Computed values

r2SCAN+rVV10 gives AsPtTe$_{4}$ (space group C2/m) a hyperbolic window width of 0.00 eV and an average interband dielectric loss factor ε″ over the 800–2500 nm band of 50.
r2SCAN gives Y$_{5}$Ag intermetallic (space group P4/mmm) an electric field gradient V$_{zz}$ at Ag of -4.25 ×10²¹ V/m² and a η$_{Q}$(Ag) of 0.00.
r2SCAN+rVV10 predicts that niobium nickel sulfide (Nb$_{2}$NiS$_{5}$) (space group Cmcm) has an average Ni Bader charge of 0.27 e, an average Nb Bader charge of 1.91 e and an average S Bader charge of -0.82 e.
r2SCAN predicts that YMgInAl intermetallic (space group Pmmm) has a modulus of the aluminum nuclear quadrupole coupling e²Qq/h of 8.36 MHz and a highest Al NQR frequency of 2.27 MHz.
r2SCAN gives TiPt (space group Cmcm) an unscreened free-electron (Drude) plasma energy of 3.07 eV, a lowest principal unscreened plasma frequency of 1.76 eV, an energy of the lowest-lying plasmon of 11.16 eV, a fraction of incident sunlight absorbed by an opaque specimen of 43 %, a visible light transmittance of a 10 nm film of 22 % and a hyperbolic window width of 0.00 eV.
r2SCAN predicts that Ac2IrO6 (space group P21/c) has a formation energy from the elements of -2.48 eV/atom.
r2SCAN predicts that TbAl$_{3}$ intermetallic (space group R$\bar{3}$m) has a real part of the relative permittivity at 633 nm of 0.41 and an imaginary part of the dielectric function at 633 nm of 32.
r2SCAN gives Ca$_{2}$LaAu$_{3}$ intermetallic (space group P4/mmm) a La 5d orbital occupancy per atom of 2.4, an occupied La 5d band center relative to the Fermi level of -2.53 eV, a La 4f orbital occupancy per atom of 0.2, an occupied La 4f band center relative to the Fermi level of -2.28 eV, an Au 5d orbital occupancy per atom of 9.7 and an occupied Au 5d band center relative to the Fermi level of -4.78 eV.
r2SCAN predicts that NaCd(BF4)F2 (space group C2) has a hole effective mass at 16° from the normal to the ab plane of 1.6 m_0 and a hole effective mass at 16° from the a axis of 2.8 m_0.
r2SCAN gives Br$_{3}$Na$_{9}$O$_{2}$ (space group P$\bar{3}$m1) a formation energy from the elements of -1.29 eV/atom.
r2SCAN predicts that Mg$_{5}$AuZn$_{4}$ intermetallic (space group P4/mmm) has a reflectance (λ = 450 nm) of 79 %, a reflectance (λ = 550 nm) of 85 %, a reflectance (λ = 633 nm) of 90 % and a reflectance (λ = 650 nm) of 90 %.
r2SCAN+U gives silver copper platinum oxide (AgCuPtO$_{4}$) (space group Imma) an electric field gradient V$_{zz}$ at Ag of 5.68 ×10²¹ V/m², a η$_{Q}$(Ag) of 0.22, an electric field gradient V$_{zz}$ at Cu of -11.9 ×10²¹ V/m², a η$_{Q}$(Cu) of 0.25, a modulus of the copper nuclear quadrupole coupling e²Qq/h of 63.2 MHz and a highest Cu NQR frequency of 31.9 MHz.
r2SCAN gives Ag$_{6}$Sn intermetallic (space group R$\bar{3}$m) an ε″ (interband, 3 eV) of 8.3 and an ε″ (interband, 5 eV) of 3.4.
r2SCAN predicts that Ir$_{2}$ZnGa$_{2}$ intermetallic (space group P4/mbm) has a Ga 4p orbital occupancy per atom of 2.3 and an occupied Ga 4p band center relative to the Fermi level of -4.53 eV.
r2SCAN gives Mg$_{3}$MoPt$_{12}$ intermetallic (space group P4/mmm) a minimum magnesium–platinum bond distance d$_{min}$ of 2.75 Å, a minimum molybdenum–platinum bond distance d$_{min}$ of 2.75 Å and a first-neighbor distance r(Pt–Pt) of 2.75 Å.
r2SCAN gives K2Si4O9 (space group P-1) an average K Bader charge of 0.88 e, an average Si Bader charge of 3.34 e and an average O Bader charge of -1.68 e.